Relaxed structures from a DFT study of Ru on In's site in InAlP2 (P-4m2)

They can include metastable forms and reference structures, such as a clean host or a free molecule. Learned potentials proposed many of the starting structures, and made any amorphous part.

A periodic cell (Al12In11P24Ru, charge -1), relaxed in r2SCAN:
48
Lattice="-4.0164 -8.0328 -5.6938 4.0164 -8.0328 5.6938 -8.0328 4.0164 5.6938" pbc="T T T"
P -3.997 -6.256 -4.177
Al -2.037 -10.007 -2.831
Al -5.989 -6.055 -2.841
Al -2.028 -6.045 -2.822
P -1.989 -12.063 -1.571
P -2.012 -4.001 -1.556
P -6.035 -8.03 -1.511
P -2.007 -8.031 -1.493
P -6.056 -4.033 -1.545
In -8.172 -4.018 -0.054
In 0.013 -12.173 0.03
In -3.98 -12.069 0.002
In -4.027 -8.051 0.047
In 0.019 -8.035 0.026
In -4.026 -4.003 0.003
In -0.005 -3.883 0.038
P 0.011 -10.08 1.546
P -8.066 -6.005 1.548
P 0.023 -5.99 1.547
P -8.061 -2.019 1.538
P 0.018 -1.741 1.489
P -4.018 -10.078 1.588
P -4.013 -6.018 1.57
P -4.002 -1.992 1.563
Al -6.077 -10.091 2.846
Al -6.049 -6.032 2.835
Al -1.982 -6.026 2.844
Al -6.043 -1.997 2.823
Al -1.965 -1.96 2.837
Al -1.988 -10.06 2.851
P -6.032 -8.057 4.115
P -1.948 -8.04 4.137
P -6.033 -4.015 4.116
P -1.962 -4.002 4.11
P -6.062 0.018 4.114
P -6.299 -12.065 4.198
P 2.236 -8.044 4.168
In -4 -4.01 5.638
In -4.001 -8.058 5.654
In 0.132 -8.031 5.664
Ru 3.979 -8.008 5.701
In -4.061 0.028 5.68
P -4.017 -6.031 7.174
P -4.022 -2.004 7.189
P 0.014 -6.032 7.264
Al -5.986 -6.008 8.525
Al -2.048 -5.995 8.518
Al -5.986 -2.038 8.534

A periodic cell (Al12In11P24Ru, charge -1, atomic moments summing to 1.3 μB), relaxed in r2SCAN with forces of up to 0.10 eV/Å left:
48
Lattice="-4.0164 -8.0328 -5.6938 4.0164 -8.0328 5.6938 -8.0328 4.0164 5.6938" pbc="T T T"
Al -2.037 -10.009 -2.876
Al -5.997 -6.062 -2.879
P -2.007 -12.046 -1.582
P -6.015 -4.04 -1.579
P -2.015 -4.022 -1.576
P -6.04 -8.037 -1.533
P -2 -8.032 -1.534
In -8.076 -4.018 -0.054
In -3.996 -12.063 -0.004
In 0 -12.146 0.016
In -4.02 -8.041 0.01
In 0.011 -8.031 0.014
In -4.015 -4.01 -0.007
In -0.01 -3.914 0.019
P 0.008 -14.289 1.461
P 0.011 -10.069 1.546
P -8.04 -6.006 1.544
P -8.033 -2.021 1.537
P -0.02 -1.772 1.468
P -4.018 -10.057 1.559
P -4.016 -6.021 1.555
P 0.017 -5.994 1.552
P -4.026 -2.001 1.551
Al -1.999 -10.054 2.84
Al -6.036 -6.03 2.844
Al -1.997 -6.027 2.844
Al -10.058 -2.035 2.818
Al -6.036 -1.998 2.843
Al -1.996 -1.979 2.823
Al -6.035 -10.079 2.869
Al 2.021 -10.01 2.869
Al 2.028 -6.065 2.875
P -6.026 -8.043 4.133
P -1.995 -8.039 4.131
P -6.023 -4.015 4.133
P -1.987 -4.007 4.119
P -6.038 0.016 4.135
P -6.167 -12.04 4.231
P 2.142 -8.042 4.239
In -4.011 -8.036 5.689
In 0.051 -8.029 5.673
In -4.002 -4.009 5.678
In -4.037 0.008 5.702
P -4.017 -6.018 7.232
P -4.013 -2.009 7.24
P -0.007 -6.027 7.255
Al -2.025 -5.98 8.562
Ru -4.019 -4.02 11.378

A periodic cell (Al12In11P24Ru, charge +1), relaxed in r2SCAN:
48
Lattice="-4.0164 -8.0328 -5.6938 4.0164 -8.0328 5.6938 -8.0328 4.0164 5.6938" pbc="T T T"
Al -6.054 -6.068 -2.88
P -2.023 -12.008 -1.573
P -6.028 -8.043 -1.563
P -2.044 -4.059 -1.586
P -6.044 -4.05 -1.59
P -2.021 -8.043 -1.546
In -4.017 -12.033 0.002
In -4.035 -8.049 0.019
In -8.049 -4.035 -0.001
In -4.041 -4.033 -0.012
Ru -0.009 -0.002 0.006
P -0.023 -14.22 1.382
P -0.012 -1.845 1.381
P -8.014 -6.034 1.541
P -4 -6.028 1.548
P -8.027 -2.018 1.529
P -4.032 -2.022 1.532
P -4.036 -10.058 1.594
P 0.018 -10.041 1.585
P 0.037 -6.016 1.575
Al -10.03 -5.983 2.799
Al -6.004 -6.019 2.841
Al -1.989 -6.013 2.841
Al -10.04 -2.062 2.799
Al -6.029 -2.027 2.838
Al -2.026 -1.975 2.805
Al -6.06 -10.023 2.885
Al -2.008 -10.046 2.855
P -5.997 -8.014 4.148
P -1.965 -8.024 4.13
P -6.018 -4.021 4.138
P -1.976 -3.988 4.103
P -6.022 -0.021 4.129
P -6.225 -12.048 4.291
P 2.186 -8.023 4.291
In -8.041 -0.011 5.649
In -8.021 -8.018 5.661
In -3.98 -8.031 5.693
In 0.013 -8.021 5.731
In -8.022 -4.016 5.69
In -3.994 -3.999 5.668
In -4.019 -0.003 5.685
P -4.015 -6.012 7.231
P -4.001 -2.005 7.242
P -0.049 -5.997 7.266
Al -5.984 -6.04 8.562
Al -2.066 -6.035 8.576
Al -5.971 -1.984 8.563

A periodic cell (Al12In11P24Ru, charge +3), relaxed in r2SCAN with forces of up to 0.11 eV/Å left:
48
Lattice="-4.0164 -8.0328 -5.6938 4.0164 -8.0328 5.6938 -8.0328 4.0164 5.6938" pbc="T T T"
Al -6.084 -6.074 -2.871
P -6.019 -8.063 -1.561
P -2.018 -8.047 -1.562
P -2.061 -4.072 -1.587
P -6.059 -4.048 -1.601
P -2.031 -12.005 -1.548
In -4.034 -12.022 0.008
In -4.021 -8.048 0.012
In -8.015 -4.028 0.025
In -4.059 -4.045 -0.003
Ru -0.009 -0.001 0.008
P -0.028 -14.267 1.401
P 0 -1.83 1.386
P -8.013 -6.044 1.535
P -8.023 -1.997 1.523
P -4.032 -2.028 1.531
P -4.029 -10.051 1.607
P 0.021 -10.038 1.584
P -4.001 -6.036 1.557
P 0.026 -6.016 1.584
Al -10.005 -5.991 2.807
Al -6.006 -6.007 2.837
Al -1.992 -6.002 2.84
Al -10.015 -2.061 2.804
Al -6.036 -2.022 2.837
Al -2.036 -1.985 2.803
Al -6.044 -9.993 2.881
Al -1.999 -10.043 2.85
P -1.948 -8.022 4.118
P -6.015 -4.011 4.132
P -1.978 -3.985 4.106
P -6.029 -0.028 4.144
P -5.983 -8.003 4.159
P -6.27 -12.044 4.278
P 2.212 -8.037 4.286
In -8.009 -7.975 5.643
In -8.056 -0.044 5.638
In -3.956 -8.016 5.688
In -8.012 -4.01 5.688
In -3.994 -3.995 5.668
In -4.018 -0.006 5.682
In -0.018 -8.02 5.752
P -4.013 -6.001 7.241
P -0.061 -5.989 7.265
P -3.998 -2.017 7.265
Al -5.986 -6.066 8.558
Al -2.06 -6.063 8.577
Al -5.984 -1.956 8.563

A periodic cell (Al12In11P24Ru, charge -3), relaxed in r2SCAN:
48
Lattice="-4.0164 -8.0328 -5.6938 4.0164 -8.0328 5.6938 -8.0328 4.0164 5.6938" pbc="T T T"
P -3.939 -6.312 -4.235
Al -2.112 -9.991 -2.89
Al -5.931 -6.093 -2.912
Al -2.042 -5.998 -2.881
P -2.001 -12.073 -1.609
P -2.001 -8.001 -1.553
P -6.005 -4.061 -1.593
P -2.007 -3.986 -1.56
P -6.053 -8.053 -1.528
In -8.141 -3.968 -0.12
In 0.003 -12.224 0.027
In -4.013 -8.043 -0.017
In -0.014 -8.037 0.016
In -4.02 -4.003 -0.009
In -0.048 -3.84 0.084
P -3.996 -10.061 1.519
P -0.01 -10.095 1.501
P -8.093 -5.96 1.525
P -4.037 -6.029 1.548
P -8.05 -1.997 1.527
P -0.096 -1.712 1.503
P 0.003 -6.006 1.551
P -4.034 -2.003 1.577
Al -6.02 -10.088 2.822
Al -1.994 -10.075 2.823
Al -2.011 -6.061 2.845
Al -6.08 -6.014 2.82
Al -6.062 -1.962 2.837
Al -1.992 -2.028 2.845
Al 1.971 -9.989 2.867
Al 2.025 -6.125 2.882
P -2.005 -8.067 4.135
P -6.052 -8.041 4.088
P -2.007 -4.06 4.145
P -6.045 -3.998 4.121
P -6.083 0.055 4.141
P -6.239 -11.973 4.194
P 2.192 -8.089 4.225
In 0.112 -8.062 5.643
In -4.039 -8.018 5.661
In 0.04 -4.066 5.679
In -4.023 -4.019 5.681
In -4.064 0.04 5.693
P -4.048 -6.018 7.227
P -4.028 -2 7.212
P 0.013 -6.056 7.258
Al -2.043 -5.923 8.559
Ru -4.02 -4.037 11.364

A periodic cell (Al12In11P24Ru, charge -3, atomic moments summing to 1.4 μB), relaxed in r2SCAN with forces of up to 0.13 eV/Å left:
48
Lattice="-4.0164 -8.0328 -5.6938 4.0164 -8.0328 5.6938 -8.0328 4.0164 5.6938" pbc="T T T"
Al -2.08 -10.038 -2.867
Al -5.941 -6.028 -2.879
Al -2.071 -6.015 -2.869
P -1.982 -12.075 -1.574
P -6.021 -4.015 -1.55
P -1.986 -3.986 -1.56
P -6.028 -8.028 -1.537
P -2.005 -8.028 -1.545
In -8.155 -4.008 -0.091
In -3.975 -12.084 -0.003
In -4.012 -8.049 0.005
In -0.008 -8.031 0.014
Ru -12.031 -4.016 0.005
In -4 -3.99 -0.008
In -0.007 -12.171 0.069
In -0.007 -3.887 0.075
P 0.012 -14.27 1.48
P 0.012 -10.046 1.549
P -8.07 -5.999 1.54
P -8.061 -2.021 1.541
P 0.002 -1.786 1.486
P -4.012 -10.063 1.557
P -4.024 -6.022 1.554
P -0.001 -6.014 1.551
P -3.999 -1.987 1.566
Al -1.99 -10.048 2.843
Al -6.06 -6.037 2.831
Al -2.001 -6.043 2.849
Al -6.041 -1.989 2.823
Al -1.935 -1.989 2.819
Al -6.052 -10.118 2.864
Al 2.025 -9.963 2.887
Al 2.012 -6.102 2.883
P -6.058 -8.055 4.117
P -6.035 -4.016 4.121
P -1.987 -4.024 4.13
P -6.057 0.019 4.125
P -6.244 -12.059 4.193
P -1.998 -8.044 4.151
P 2.238 -8.03 4.227
In 0.134 -8.028 5.63
In -4.037 -8.043 5.676
In -4.008 -4.023 5.676
In -4.043 0.016 5.683
P -4.021 -6.03 7.223
P -4.03 -2.009 7.217
P 0.032 -6.047 7.258
Al -2.008 -5.965 8.547

A periodic cell (Al12In11P24Ru, charge -2, atomic moments summing to 0.7 μB), relaxed in r2SCAN with forces of up to 0.11 eV/Å left:
48
Lattice="-4.0164 -8.0328 -5.6938 4.0164 -8.0328 5.6938 -8.0328 4.0164 5.6938" pbc="T T T"
P -3.97 -6.297 -4.199
Al -2.058 -10.013 -2.85
Al -5.955 -6.074 -2.87
Al -2.029 -6.038 -2.848
P -1.99 -12.079 -1.585
P -6.012 -4.047 -1.564
P -2 -3.999 -1.564
P -6.04 -8.043 -1.513
P -1.996 -8.029 -1.514
In -8.135 -4.007 -0.086
In 0.008 -12.206 0.035
In -4.016 -8.05 0.02
In 0.012 -8.04 0.028
In -4.007 -4.006 0
Ru -0.028 -0.009 0.003
In -0.016 -3.868 0.059
P 0.006 -10.093 1.527
P -8.068 -5.993 1.542
P 0.014 -5.998 1.548
P -8.048 -2.02 1.536
P -0.017 -1.738 1.509
P -4.006 -10.074 1.557
P -4.021 -6.026 1.564
P -4.013 -2 1.571
Al -6.042 -10.107 2.848
Al -1.988 -10.072 2.839
Al -6.058 -6.031 2.836
Al -1.992 -6.045 2.847
Al -6.046 -1.986 2.834
Al -1.971 -1.989 2.841
P -6.039 -8.058 4.109
P -1.983 -8.058 4.136
P -6.032 -4.012 4.123
P -1.979 -4.028 4.127
P -6.061 0.033 4.13
P -6.241 -12.033 4.213
P 2.19 -8.068 4.201
In -4.019 -8.046 5.666
In 0.109 -8.045 5.654
In 0.041 -4.056 5.691
In -4.005 -4.017 5.664
In -4.058 0.022 5.695
P -4.018 -6.027 7.207
P -4.019 -2.011 7.212
P 0.022 -6.048 7.264
Al -6.012 -5.989 8.542
Al -2.028 -5.957 8.546
Al -5.999 -2.085 8.559

A periodic cell (Al12In11P24Ru, charge -2, atomic moments summing to 2 μB), relaxed in r2SCAN with forces of up to 0.13 eV/Å left:
48
Lattice="-4.0164 -8.0328 -5.6938 4.0164 -8.0328 5.6938 -8.0328 4.0164 5.6938" pbc="T T T"
Ru -4.009 -8.033 -5.684
Al -2.063 -10.04 -2.891
Al -5.971 -6.028 -2.895
Al -2.062 -6.025 -2.892
P -1.999 -12.05 -1.569
P -6.025 -8.034 -1.563
P -2.01 -8.034 -1.564
P -6.023 -4.023 -1.565
P -2.003 -4.014 -1.567
In -8.106 -4.018 -0.066
In -3.995 -12.067 -0.002
In -0.003 -12.111 0.042
In -4.018 -8.045 -0.005
In -0.007 -8.031 -0.001
In -4.01 -4.002 -0.013
In -0.005 -3.95 0.041
P -0.002 -14.207 1.449
P -8.047 -6.014 1.538
P -4.019 -6.023 1.548
P -8.044 -2.022 1.542
P -0.002 -1.855 1.45
P -4.02 -10.052 1.56
P 0.012 -10.034 1.558
P 0.009 -6.025 1.557
P -4.012 -1.997 1.551
Al -1.998 -10.043 2.844
Al -6.041 -6.034 2.837
Al -2 -6.034 2.845
Al -6.032 -2.002 2.833
Al -1.956 -1.999 2.8
Al -6.039 -10.097 2.886
Al 2.017 -9.984 2.897
Al 2.015 -6.077 2.894
P -6.034 -8.041 4.133
P -2.001 -8.036 4.146
P -6.021 -4.019 4.131
P -1.997 -4.015 4.127
P -6.038 0.003 4.133
P -6.197 -12.053 4.229
P 2.183 -8.028 4.244
In -4.021 -8.034 5.696
In 0.085 -8.024 5.654
In -4.004 -4.015 5.694
In -4.022 0.002 5.684
P -4.019 -6.024 7.247
P -4.02 -2.004 7.244
P 0 -6.032 7.256
Al -2.014 -5.977 8.576

A periodic cell (Al12In11P24Ru, atomic moments summing to 0.7 μB), relaxed in r2SCAN:
48
Lattice="-4.0164 -8.0328 -5.6938 4.0164 -8.0328 5.6938 -8.0328 4.0164 5.6938" pbc="T T T"
Al -2.019 -10.004 -2.857
Al -6.021 -6.057 -2.85
Al -2.02 -6.058 -2.85
P -2.001 -12.037 -1.568
P -6.058 -4.037 -1.558
P -2.031 -4.028 -1.563
P -6.032 -8.035 -1.529
P -2.013 -8.037 -1.516
In -3.996 -12.053 0.003
In -4.029 -8.046 0.036
In -8.125 -4.023 -0.027
In -4.038 -4.018 0.003
In -0.008 -3.945 0.005
P -0.004 -14.257 1.467
P -8.046 -6.017 1.544
P -8.049 -2.016 1.535
P -0.003 -1.793 1.455
P -4.023 -10.066 1.588
P 0.015 -10.064 1.563
P -4.008 -6.022 1.566
P 0.031 -6.002 1.56
P -4.018 -2.005 1.551
Al -6.031 -6.027 2.839
Al -1.983 -6.018 2.845
Al -6.04 -2.008 2.832
Al -2 -1.969 2.832
Al -6.066 -10.055 2.854
Al -1.996 -10.054 2.855
P -6.014 -8.039 4.129
P -1.947 -8.033 4.133
P -6.027 -4.017 4.124
P -1.971 -3.996 4.114
P -6.048 0.003 4.122
P -6.255 -12.058 4.214
P 2.217 -8.036 4.215
In -8.016 -8.099 5.698
In -3.986 -8.048 5.668
In 0.087 -8.028 5.694
Ru 4.006 -8.024 5.697
In -8.016 -4.017 5.706
In -4.001 -4.005 5.652
In -4.045 0.017 5.681
P -4.016 -6.026 7.197
P -4.013 -2.001 7.209
P -0.008 -6.018 7.263
Al -5.985 -6.027 8.539
Al -2.052 -6.019 8.533
Al -5.979 -2.01 8.545

A periodic cell (Al12In11P24Ru, charge +2, atomic moments summing to 0.7 μB), relaxed in r2SCAN:
48
Lattice="-4.0164 -8.0328 -5.6938 4.0164 -8.0328 5.6938 -8.0328 4.0164 5.6938" pbc="T T T"
Al -6.076 -6.07 -2.874
P -2.028 -12.005 -1.562
P -6.02 -8.051 -1.566
P -2.022 -8.046 -1.551
P -2.059 -4.07 -1.585
P -6.054 -4.048 -1.597
In -4.028 -12.023 0.005
In -4.03 -8.049 0.021
In -8.026 -4.033 0.02
In -4.056 -4.043 -0.004
Ru -0.01 -0.003 0.009
P -0.024 -14.238 1.39
P -0.008 -1.84 1.385
P -8.012 -6.042 1.537
P -8.027 -2.007 1.525
P -4.034 -2.027 1.527
P -4.035 -10.055 1.597
P 0.016 -10.04 1.586
P -4.001 -6.033 1.551
P 0.032 -6.018 1.578
Al -10.011 -5.985 2.805
Al -6.003 -6.012 2.84
Al -1.992 -6.006 2.84
Al -10.025 -2.066 2.804
Al -6.032 -2.026 2.838
Al -2.04 -1.981 2.808
Al -6.051 -10.004 2.882
Al -2.01 -10.044 2.853
P -1.952 -8.022 4.121
P -6.015 -4.016 4.135
P -1.978 -3.987 4.103
P -6.021 -0.023 4.135
P -5.986 -8.008 4.153
P -6.249 -12.044 4.283
P 2.207 -8.033 4.282
In -8.014 -7.988 5.642
In -8.05 -0.039 5.631
In -3.964 -8.024 5.691
In -8.016 -4.016 5.683
In -3.994 -3.997 5.666
In -4.016 -0.006 5.684
In -0.009 -8.018 5.751
P -4.013 -6.005 7.235
P -0.053 -5.988 7.263
P -3.997 -2.012 7.252
Al -5.984 -6.064 8.553
Al -2.063 -6.05 8.572
Al -5.975 -1.963 8.558

A periodic cell (Al24In23P48Ru, charge -1, atomic moments summing to 1.3 μB), relaxed in r2SCAN:
96
Lattice="0 8.0328 11.3876 8.0328 -12.0491 0 8.0328 12.0491 0" pbc="T T T"
In 8.04 -8.165 0.028
In 4.004 -4.003 0.001
In 8.031 -4.043 0.004
In 12.056 -4.006 0.002
Ru 16.06 -0.001 0.004
In 4.01 4.008 0.001
In 8.033 4.05 0.004
In 12.06 4.007 0.001
In 8.026 8.17 0.027
P 8.047 -10.28 1.48
P 8.031 -6.081 1.533
P 4.007 -1.993 1.545
P 8.029 -2.017 1.549
P 12.05 -1.998 1.548
P 4.014 1.998 1.546
P 8.032 2.022 1.55
P 12.057 1.996 1.545
P 4.014 6.024 1.547
P 12.047 6.025 1.546
P 8.028 6.085 1.535
P 8.02 10.278 1.482
Al 6.025 -6.038 2.841
Al 10.034 -6.038 2.841
Al 6.011 -2.006 2.838
Al 10.043 -2.006 2.84
Al 1.988 1.972 2.824
Al 6.015 2.011 2.842
Al 10.049 2.011 2.839
Al 14.088 1.965 2.817
Al 6.024 6.039 2.842
Al 10.033 6.041 2.84
Al 6.044 10.075 2.824
Al 10.008 10.084 2.817
P 6.023 -4.021 4.13
P 10.04 -4.021 4.131
P 6.026 0.001 4.145
P 10.038 0.003 4.143
P 2 3.998 4.127
P 6.024 4.025 4.14
P 10.042 4.025 4.136
P 14.07 3.993 4.12
P 6.029 8.05 4.127
P 10.03 8.059 4.119
P 2.022 -0.001 4.169
P 14.047 -0.002 4.169
In 8.032 -8.024 5.692
In 8.031 -4.018 5.69
In 4.026 -0.008 5.719
In 8.032 -0.007 5.702
In 12.04 -0.004 5.711
In 4.005 4.024 5.695
In 8.034 4.021 5.693
In 12.061 4.02 5.685
In 4.021 8.039 5.687
In 8.032 8.037 5.686
In 12.039 8.041 5.683
In 8.034 12.052 5.7
P 8.029 -6.021 7.239
P 8.034 -2.017 7.242
P 8.031 2.012 7.247
P 12.044 2.015 7.25
P 8.029 6.03 7.242
P 12.053 6.033 7.242
P 8.034 10.037 7.248
P 8.031 14.065 7.249
P 4.018 2.014 7.255
P 3.999 6.038 7.253
P 4.006 10.033 7.258
P 12.064 10.025 7.264
Al 6.016 6.031 8.542
Al 10.04 6.031 8.54
Al 6.022 10.039 8.544
Al 10.043 10.037 8.547
Al 6.046 -2.065 8.578
Al 10.027 -2.056 8.571
Al 6.026 1.996 8.556
Al 10.036 1.999 8.553
Al 1.984 6.081 8.576
Al 14.064 6.071 8.562
Al 6.023 14.074 8.55
Al 10.036 14.075 8.554
P 6.037 -0.023 9.838
P 10.036 -0.018 9.835
P 1.995 4.041 9.839
P 6.023 4.015 9.838
P 10.04 4.016 9.837
P 14.061 4.039 9.835
P 6.017 8.035 9.838
P 10.05 8.032 9.841
P 6.025 12.056 9.836
P 10.043 12.055 9.838
P 1.86 8.044 9.938
P 14.2 8.019 9.932
In 3.951 8.037 11.35
In 8.032 8.035 11.383
In 12.114 8.029 11.353

A periodic cell (Al24In23P48Ru, charge +1), relaxed in r2SCAN:
96
Lattice="0 8.0328 11.3876 8.0328 -12.0491 0 8.0328 12.0491 0" pbc="T T T"
In 3.983 0.003 0.013
In 8.027 0.008 0.006
In 12.07 0.001 0.016
Ru 16.052 -0.002 0.013
In 4.019 4.024 0.002
In 8.03 4.045 0.002
In 12.044 4.026 0.002
P 8.03 -10.23 1.409
P 8.032 10.224 1.403
P 8.031 -6.062 1.537
P 4.022 -2.01 1.541
P 8.031 -2.02 1.537
P 12.039 -2.012 1.544
P 4.021 2.012 1.548
P 12.041 2.013 1.546
P 8.027 6.074 1.55
P 8.031 2.031 1.557
P 4.012 6.027 1.552
P 12.045 6.028 1.555
Al 6.024 -6.038 2.836
Al 10.033 -6.038 2.838
Al 6.029 -2.007 2.841
Al 10.029 -2.01 2.843
Al 2.016 1.956 2.821
Al 14.045 1.955 2.821
Al 6.017 6.046 2.846
Al 10.036 6.045 2.846
Al 6.013 10.085 2.815
Al 10.049 10.088 2.813
Al 6.021 2.02 2.858
Al 10.037 2.017 2.857
P 6.022 -4.023 4.127
P 10.039 -4.025 4.13
P 6.019 -0.001 4.142
P 10.039 -0.003 4.142
P 1.981 3.985 4.109
P 6.016 4.041 4.149
P 10.044 4.036 4.147
P 14.079 3.985 4.106
P 6.04 8.07 4.117
P 10.019 8.075 4.112
P 2.013 -0.01 4.168
P 14.045 -0.01 4.166
In 8.028 -4.014 5.679
In 4.037 -0.011 5.723
In 8.03 0.009 5.689
In 12.023 -0.007 5.719
In 3.988 4.021 5.689
In 8.031 4.026 5.697
In 12.07 4.016 5.686
In 4.017 8.049 5.679
In 8.03 8.042 5.691
In 12.043 8.05 5.672
In 8.027 12.047 5.708
In 8.028 16.054 5.684
P 8.029 -6.023 7.225
P 8.031 -2.011 7.233
P 4.01 2.016 7.247
P 8.028 2.011 7.24
P 12.049 2.015 7.248
P 8.027 6.036 7.244
P 8.03 14.063 7.245
P 3.975 6.05 7.261
P 12.078 6.051 7.251
P 3.984 10.02 7.282
P 8.029 10.035 7.254
P 12.075 10.011 7.281
Al 6.022 2.015 8.537
Al 10.034 2.017 8.534
Al 6.007 6.03 8.536
Al 10.045 6.029 8.534
Al 6.014 10.044 8.549
Al 6.022 14.055 8.54
Al 10.035 14.052 8.54
Al 6.07 -2 8.572
Al 9.991 -2.005 8.574
Al 1.955 6.02 8.569
Al 14.096 6.025 8.561
Al 10.043 10.042 8.55
P 6.02 0.007 9.84
P 10.047 0.007 9.835
P 2.012 4.011 9.835
P 6.019 4.02 9.827
P 10.042 4.021 9.827
P 14.047 4.019 9.833
P 5.994 8.035 9.836
P 10.063 8.032 9.837
P 6.022 12.053 9.839
P 10.04 12.05 9.84
P 1.803 8.03 9.991
P 14.248 8.036 9.984
In 8.037 -0.035 11.366
In 4.021 4.011 11.385
In 8.03 3.999 11.374
In 12.039 4.012 11.385
In 8.03 16.103 11.36

A periodic cell (Al24In23P48Ru, charge -2, atomic moments summing to 2 μB), relaxed in r2SCAN:
96
Lattice="0 8.0328 11.3876 8.0328 -12.0491 0 8.0328 12.0491 0" pbc="T T T"
In 4.002 -4.002 0
In 8.034 -4.025 0.007
In 12.066 -4.003 0.002
Ru 16.062 0.005 0.007
In 4.004 4.005 0.001
In 8.033 4.027 0.007
In 12.063 4.005 0
In 8.035 -8.123 0.051
In 8.033 8.126 0.051
P 8.033 -10.2 1.461
P 8.031 -6.034 1.549
P 4.003 -1.995 1.546
P 12.064 -1.996 1.547
P 4.003 1.995 1.545
P 12.063 1.996 1.546
P 4.016 6.024 1.549
P 12.05 6.025 1.548
P 8.035 10.204 1.457
P 8.033 -2.007 1.554
P 8.033 2.008 1.555
P 8.032 6.035 1.55
Al 6.007 -2.004 2.837
Al 10.056 -2.003 2.838
Al 1.95 1.996 2.801
Al 6.007 2.005 2.837
Al 10.057 2.007 2.836
Al 14.115 1.998 2.802
Al 6.026 6.024 2.849
Al 10.036 6.025 2.848
Al 6.085 10.054 2.801
Al 9.982 10.054 2.799
Al 6.027 -6.022 2.851
Al 10.035 -6.022 2.85
P 6.026 -4.009 4.144
P 10.043 -4.009 4.143
P 2.009 -0.002 4.135
P 6.025 0.001 4.146
P 10.042 0.003 4.145
P 14.06 0.002 4.136
P 2 4.01 4.131
P 6.02 4.011 4.146
P 10.049 4.013 4.145
P 14.068 4.011 4.133
P 6.029 8.039 4.132
P 10.039 8.04 4.13
In 8.034 -8.015 5.699
In 8.034 -4.017 5.708
In 4.003 -0.009 5.696
In 8.034 -0.015 5.707
In 12.064 -0.008 5.693
In 4 4.028 5.697
In 8.034 4.02 5.694
In 12.067 4.027 5.699
In 4.027 8.036 5.697
In 8.034 8.034 5.685
In 12.04 8.036 5.696
In 8.035 12.049 5.681
P 4.017 2.009 7.247
P 8.033 2.012 7.248
P 12.048 2.008 7.246
P 8.033 6.028 7.247
P 8.034 10.04 7.245
P 8.032 14.056 7.244
P 8.034 -6.022 7.256
P 8.034 -2.013 7.257
P 4.005 6.032 7.257
P 12.059 6.033 7.256
P 4.005 10.038 7.255
P 12.06 10.036 7.256
Al 6.017 6.034 8.543
Al 10.047 6.034 8.545
Al 6.019 10.035 8.54
Al 10.045 10.033 8.542
Al 6.036 -2.066 8.593
Al 10.029 -2.068 8.594
Al 6.022 1.996 8.554
Al 10.04 1.995 8.555
Al 1.994 6.082 8.594
Al 14.069 6.082 8.591
Al 6.025 14.07 8.551
Al 10.037 14.071 8.551
P 6.04 -0.01 9.84
P 10.028 -0.011 9.841
P 1.994 4.026 9.841
P 6.027 4.018 9.837
P 10.043 4.018 9.837
P 14.072 4.026 9.839
P 6.014 8.036 9.842
P 10.055 8.034 9.846
P 6.026 12.049 9.837
P 10.041 12.049 9.836
P 1.842 8.031 9.935
P 14.223 8.032 9.93
In 3.923 8.033 11.338
In 12.145 8.033 11.342
In 8.034 8.034 11.38

A periodic cell (Al24In23P48Ru, atomic moments summing to 0.7 μB), relaxed in r2SCAN:
96
Lattice="0 8.0328 11.3876 8.0328 -12.0491 0 8.0328 12.0491 0" pbc="T T T"
In 8.039 -8.137 0.015
In 8.035 -4.039 -0.001
In 12.057 -4.009 0
Ru 0.015 -0.003 0.014
In 8.033 0.008 -0.001
In 4.012 4.012 0.001
In 12.06 4.014 0
In 8.035 4.051 0.002
In 8.034 8.143 0.009
P 8.023 -10.259 1.48
P 8.034 -6.077 1.533
P 4.004 -1.996 1.543
P 8.033 -2.014 1.541
P 12.061 -1.999 1.546
P 4.005 2 1.547
P 12.061 2.003 1.547
P 4.019 6.026 1.545
P 12.049 6.027 1.546
P 8.032 6.085 1.538
P 8.025 10.256 1.478
P 8.034 2.03 1.552
Al 6.026 -6.036 2.835
Al 10.039 -6.037 2.834
Al 6.017 -2 2.833
Al 10.045 -2.001 2.834
Al 1.994 1.961 2.838
Al 6.014 2.016 2.844
Al 10.05 2.017 2.844
Al 14.065 1.964 2.844
Al 6.026 6.043 2.842
Al 10.038 6.044 2.841
Al 6.034 10.082 2.842
Al 10.027 10.085 2.835
P 6.022 -4.017 4.12
P 10.05 -4.019 4.12
P 6.021 0.004 4.137
P 10.046 0.005 4.137
P 1.999 3.994 4.116
P 6.025 4.033 4.14
P 10.048 4.033 4.143
P 14.068 3.997 4.12
P 6.038 8.055 4.129
P 10.027 8.062 4.123
P 2.022 -0.007 4.186
P 14.046 -0.005 4.186
In 8.036 -4.011 5.665
In 4.04 -0.008 5.729
In 8.034 0.016 5.678
In 12.03 -0.001 5.723
In 0.001 4.005 5.678
In 4.005 4.018 5.691
In 8.035 4.025 5.695
In 12.065 4.021 5.696
In 4.021 8.044 5.682
In 8.034 8.037 5.696
In 12.047 8.045 5.678
In 8.033 12.045 5.72
P 8.034 -6.026 7.204
P 8.036 -2.001 7.208
P 8.034 2.014 7.243
P 3.996 6.04 7.249
P 4.019 2.015 7.257
P 12.047 2.017 7.258
P 8.034 6.032 7.251
P 12.073 6.047 7.253
P 3.998 10.027 7.269
P 8.034 10.03 7.263
P 12.076 10.015 7.276
P 8.035 14.064 7.251
Al 10.001 -2.025 8.548
Al 6.03 2.006 8.55
Al 1.968 6.043 8.543
Al 6.013 6.03 8.541
Al 10.05 6.031 8.543
Al 14.102 6.051 8.548
Al 6.076 -2.025 8.557
Al 10.034 2.006 8.55
Al 6.016 10.039 8.553
Al 10.051 10.036 8.554
Al 6.027 14.068 8.551
Al 10.039 14.067 8.553
P 6.037 -0.011 9.837
P 10.037 -0.013 9.835
P 2.004 4.034 9.835
P 6.026 4.019 9.836
P 10.046 4.02 9.836
P 14.065 4.038 9.833
P 5.989 8.033 9.846
P 6.024 12.055 9.839
P 10.047 12.052 9.839
P 1.793 8.034 9.906
P 10.081 8.032 9.85
P 14.29 8.037 9.929
In 4.012 4.025 11.386
In 3.922 8.036 11.366
In 12.145 8.035 11.371
